Computed values

DFT-HSE06 predicts that PtSrF6 [R-3m] has a volume of 13.6 Å³/atom.

DFT-r2SCAN gives FeCd4OTeSe3 [P1] a volume of 25.7 Å³/atom.

DFT-r2SCAN predicts that CoRhHfSc [F-43m] has a volume of 16.4 Å³/atom.

PET-MAD-S 1.6 (machine-learned potential) predicts that AuPt3La [Imm2] has a volume of 19.7 Å³/atom.

DFT-r2SCAN gives Pt3Fe2Mo [P4/mmm] a volume of 14.3 Å³/atom.

r2SCAN+SOC predicts that InRu4Sc5 [P4/mmm] has a volume of 17.5 Å³/atom.

DFT-PBEsol predicts that AlZnPd2Sr [I-4m2] has a volume of 19.5 Å³/atom.

DFT-r2SCAN gives Ni2SeTe2 [P-1] a volume of 20.6 Å³/atom.

SevenNet-l3i5 (machine-learned potential) predicts that CsInF3 [R-3] has a volume of 21.7 Å³/atom.

DFT-r2SCAN gives Sr4STe3 [Cmmm] a volume of 35.2 Å³/atom.

DFT-r2SCAN gives Mo2V9 [C2/m] a volume of 13.6 Å³/atom.

DFT-r2SCAN gives SnTiSr3O7 [I4mm] a volume of 13.6 Å³/atom.

DFT-PBEsol predicts that Au2PtMg3 [P4/mmm] has a volume of 16.6 Å³/atom.

rVV10 predicts that YHI2 [R3m] has a volume of 26.9 Å³/atom.

MACE-MPA-0 (machine-learned potential) gives Au2Ni [I4/mmm] a volume of 15.7 Å³/atom.

DFT-r2SCAN gives ScHf2Al3 [Imma] a volume of 18.8 Å³/atom.

MACE-MPA-0 (machine-learned potential) gives SnAg6SO8 [I41/amd] a volume of 15.3 Å³/atom.

DFT-PBEsol gives Cd3MgSTe3 [R3m] a volume of 31.4 Å³/atom.

r2SCAN+D3(BJ) gives V3B3C [Cmcm] a volume of 8.4 Å³/atom.

PET-MAD-S 1.6 (machine-learned potential) predicts that MoV6 [C2/m] has a volume of 13.8 Å³/atom.

DFT-PBEsol predicts that Pb4Sr2Te3Se3 [C2/m] has a volume of 31.7 Å³/atom.

DFT-HSE06 predicts that Rb6TeSe5 [P31m] has a volume of 41.4 Å³/atom.

EAM (force field) gives Pd4Au4Ag [I4/mmm] a volume of 15.9 Å³/atom.

DFT-PBEsol gives SnGe3S2Se2 [R3m] a volume of 21.7 Å³/atom.